Computed values

Formula & Case & Functional & r(C···O) of the scissile bond in the transition structure [Å] & Modulus of the imaginary harmonic frequency of the transition structure on a rigid slab [cm-1] & net Bader charge of the adsorbate at the transition state [e] & ZPE(TS) − ZPE(reactant state) [eV] \\
\hline
the reaction CH3NC(CH3)O* → CH3CNCH3* + O* on Cu(111) & - & rev-vdW-DF2 & 1.91 & 360 & -0.93 & -0.08 \\
bond-breaking step HCOOH* → HCO* + OH* on Ru(0001) with a pre-adsorbed (Cp) layer of 1.3 nm⁻² & 1.59 nm² surface supercell & rev-vdW-DF2 & 1.97 & 276 & -0.80 & -0.05 \\
reaction COH* → OH* + C* on Si-terminated HfSi(210) (axes b < c < a) & - & rev-vdW-DF2 & 1.96 & 358 & -1.94 & -0.08 \\
the reaction HCOOH* → HCO* + OH* on Mo(110) precovered with 2.7 N(CH3)2 per nm² & 1.12 nm² cell & rev-vdW-DF2 & 1.86 & 378 & -1.15 & -0.06 \\
the reaction HCOOH* → HCO* + OH* on Rh(111) precovered with 1.9 (EtCp) per nm² & 1.57 nm² cell & rev-vdW-DF2 & 2.03 & 223 & -0.68 & -0.04 \\
elementary step HCO* + * → CH* + O* on Ni$_2$Al$_3$(10$\bar{1}$1) with Al termination & - & rev-vdW-DF2 & 2.28 & 265 & -2.84 & -0.07 \\
*HCHO → *CH$_2$ + *O on PF$_3$*-precovered Ir(111), 2.9 PF$_3$* nm⁻² & 1.03 nm² surface supercell & rev-vdW-DF2 & 2.16 & 370 & -0.66 & -0.08 \\
CHOH* splitting into CH* and OH* on the (110) facet of D0₂₃-ZrAl$_3$, Al-terminated & - & rev-vdW-DF2 & 1.88 & 317 & -1.72 & -0.04 \\